{"formula": "SiC (polytype 3C, space group F-43m, dopant P, C-site dopant occupancy 6.25%, concentration 3.0×10²¹ cm⁻³)", "case": "periodically doped with neutral impurities, r2SCAN cell parameters from before doping, excluding SOC", "xc": "TASK on r²SCAN geometries", "remark": "not checked against measurements", "Fermi velocity relative to that of the undoped band, corrected for supercell zone folding": 1.01, "unfolded spectral weight at the Fermi level [%]": 88, "fraction of the band's weight on phosphorus at the Fermi surface [%]": 5.4, "site-projected band weight at the Fermi surface (replaced atom, before doping) [%]": 1.6}
{"formula": "La5Cu4P4O4Cl2", "sg": "I4/mmm", "case": "r²SCAN geometry", "xc": "r²SCAN + Boltzmann transport with a constant mean free path", "remark": "this method missed its lab check; may not be converged; so anisotropic that a polycrystal's value can lie far from the mean; numerically unsure, as it hardly conducts in one direction", "effective carrier density derived from the magnitude of the averaged Hall coefficient at 295 K [×10²² cm⁻³]": 0.121}
{"formula": "amorphous In2O3 (a-In2O3)", "case": "O atom (of a hydroxyl; neighbours In at 2.18 Å (which has 5 O), In at 2.20 Å (6 O), In at 2.25 Å (5 O); H at 0.972 Å; 0.97 Å from the defect) at interstitial H (charge +1; as a hydroxyl; nearest metals In at 2.6 Å, In at 2.6 Å, In at 2.7 Å, In at 3.1 Å and In at 3.3 Å), broadening = 1 eV, energy calibrated to expt. ZnO peak", "xc": "r²SCAN with a full core hole", "remark": "such values missed their lab check; a learned potential made the glass", "onset energy of the oxygen K-edge NEXAFS spectrum at the 0.25 Mb level [eV]": 533.76, "centroid energy of the O K-edge absorption spectrum between 528 and 548 eV [eV]": 539.21, "energy of the 1st of 3 peaks in the oxygen K-edge X-ray absorption spectrum [eV]": 535.4, "O K-edge photoabsorption peak location (no. 2 of 3) [eV]": 539.2, "E_peak (O K-edge absorption, peak 3 of 3) [eV]": 546.7}
{"formula": "clean (110) surface of molybdenum", "case": "C atom (bonded to F and 2 C, and to Mo of the surface) of intact adsorbed hexafluorobutadiene, coverage 0.89 × 10¹⁴ cm⁻²", "xc": "r²SCAN on r²SCAN+rVV10 geometries", "remark": "at best metastable, as a reacted form is lower", "ground-state q_Bader(C) [e]": 0.53, "QTAIM charge of C in the presence of the core hole, including the hole's charge [e]": -0.59, "screening electrons gained by the adsorbate with the core hole (Bader count, which overstates charge transfer)": 0.85}
{"formula": "N dangling bond (backed by three Ga) with added H near the interface of SiO2 on the polar faces of GaN", "case": "depth 1.0 Å in the GaN, N-polar (000-1) face against SiO2, interface 2", "xc": "HSE06", "remark": "one site in one model; a lower structure may be missing; not checked against measurements", "passivation energy ΔE_pass w.r.t. molecular H2 at EF − E_VBM = Eg/2 in GaN (< 0 if exothermic) [eV]": -2.65}
{"formula": "gas-phase reaction TiF4 + H2 → TiHF3 + HF", "xc": "r²SCAN-D4//PBE0-D3(BJ)", "remark": "not checked against measurements", "reaction enthalpy change, ΔH_rxn (298 K) [kJ/mol]": 205.9}
{"formula": "reaction Ti(Cp)* + H* → Ti* + CpH* on Al-terminated Al3Ti(110)", "xc": "rev-vdW-DF2", "remark": "this method puts whole depositions too far uphill", "surface reaction energy ΔE, each adsorbate in its own cell [eV]": 2.15}
{"formula": "α-cristobalite SiO2(101) surface with 2.4 OSi(CH3)3 and 2.4 OH groups per nm²", "case": "C atom (in C2H4O; bonded to 3 H and C) of reacted MeCHO (turned into C3H7O (with CH3 from the slab, on Si)), coverage 0.61 × 10¹⁴ cm⁻²", "xc": "PBEsol ΔSCF on r²SCAN+rVV10 geometries", "remark": "its lab check passed, but had no case like this; one of several forms of this termination; other products may be lower", "C 1s binding energy (referenced to the vacuum level of the adsorbate-free surface, calibrated to one measured line) [eV]": 289.91}
{"formula": "gas-phase dissociation SnMe3(NC4H8)⁺ → SnMe3 + NC4H8⁺ (rearranged)", "case": "ligand: pyrrolidino", "xc": "ωB97M-V//ωB97X-D3(BJ)", "remark": "not checked against measurements", "0 K dissociation energy [eV]": 1.12}
{"formula": "the gas-phase reaction Al(CH3CH(CH2)CH3)2Br → Al(CH3CH(CH2)CH3)(CH3)Br + CH3CHCH2", "xc": "ωB97M(2)//PBE0-D3(BJ)", "remark": "the same calculation in ωB97M-V missed its lab check on main-group barriers", "activation enthalpy at 298 K (one step) [kJ/mol]": 154.8}
{"formula": "bare W(110)", "case": "tetrakis(dimethylamido)hafnium adsorbed on a full inhibitor layer of butanethiol (bound by BuSH → C4H9* + S* + ½ H2; 2.7 per nm²), less one molecule per cell,, 1.48 nm² cell", "xc": "transition-state theory on optB88-vdW//r²SCAN+rVV10", "remark": "not checked against measurements; the inhibitors move aside, over an unknown barrier; with estimated vibrations", "Arrhenius activation energy Ea,des for desorption of the intact molecule, T = 250 °C [eV]": 1.41, "log10 of the molecular desorption rate constant in s⁻¹ at 150 °C": 6.8, "log10 of the molecular desorption rate constant in s⁻¹ at 250 °C": 10.1, "log10 of the molecular desorption rate constant in s⁻¹ at 350 °C": 12.2}
{"formula": "sublimation Cu2(C14H25N2O)2(s) → Cu2(C14H25N2O)2(g) (C14H25N2O has SMILES COC(=NC1CCCCC1)[N-]C1CCCCC1)", "case": "P21/c phase, molecular solid, 2 formula units in each primitive cell", "xc": "r²SCAN+rVV10//rev-vdW-DF2", "remark": "the same calculation in rev-vdW-DF2 missed its lab check on differences between like compounds", "static energy of sublimation ΔE_sub, phonons and molecular vibrations excluded [kJ/mol]": 222.3, "Δ_subH at 298 K [kJ/mol]": 219.2}
{"formula": "Fe on Mo's site in free-standing monolayer 2H-MoSe2", "xc": "HSE06", "remark": "the defect holds the carrier little better than the perfect sheet does; such values missed their lab check", "(2-/-) charge transition level above the VBM [eV]": 2.28, "(2-/-) charge transition level below the CBM [eV]": -0.30, "Fermi-level position of the -1/-2 charge-state transition, with the vacuum level as zero [eV]": -3.45}
{"formula": "one Mn atom on free-standing monolayer 1T-TiS2 with two S vacancies, one in each face and as close as they can be", "xc": "rev-vdW-DF2 on r²SCAN+rVV10 geometries", "remark": "the same calculation in r2SCAN+rVV10 missed its lab check; includes a lasting relaxation of the sheet; the empty opening is metastable", "Eb at the lowest-energy site, relative to the free atom (positive = bound) [eV]": 3.22, "relative energy of the permeation transition state (reference: isolated atom) [eV]": -2.33, "energy relative to an adatom on the pristine sheet at its deepest site [eV]": 0.26, "energy at the through-sheet saddle point with respect to an adatom on the defect-free sheet [eV]": 1.15}
{"formula": "the aqueous equilibrium [NbOCl(OH)3(H2O)]⁻ + Cl⁻ + H⁺ ⇌ [NbOCl2(OH)2(H2O)]⁻ + H2O", "xc": "r²SCAN-D4/SMD//B3LYP-D4 with no outer waters and a literature proton hydration energy", "remark": "not checked against measurements, and ωB97M-V/SMD's mean absolute error on binding constants is 8.1 log units", "common logarithm of the reaction equilibrium constant at 25 °C": 8.6}
{"formula": "Li2ZnGe", "sg": "P63/mmc", "case": "r²SCAN geometry", "xc": "PBEsol + Boltzmann transport with a constant mean free path", "remark": "the same calculation in r2SCAN missed its lab check; so anisotropic that a polycrystal's value can lie far from the mean", "effective carrier density derived from the magnitude of the averaged Hall coefficient at 295 K [×10²² cm⁻³]": 0.991, "Hall mobility per nm of mean free path at 295 K [cm2/V·s]": 1.46}